With r2SCAN+rVV10, we obtain for a neutral native Y interstitial in rhombohedral yttrium molybdenum selenide YMo6Se8 [R-3] (30-atom simulation cell, with respect to the elemental phases) an E_form of -0.77 eV. With SOGGA, we obtain for Bi at the Pb position (site 2 of 2) in monoclinic lead selenide Pb6Se5 [C2/m] (1/18 substitution) (remark: doubtful: the cells may differ in a second way, such as a distortion that only some of them made, so their differences needn't come from the stated change) a density of states within about 0.4 eV of the Fermi energy of 0.250 states/eV per atom. Calculations on trigonal RuBa3Sb2O6 [P-3m1] with SCAN yield a density of states within about 0.4 eV of the Fermi energy of 0.290 states/eV per atom. Calculations on P substituting for O (site 1 of 4) in YIrO4 [P21/c] (1 in 32) with r2SCAN yield a substitutional energy of 2.63 eV.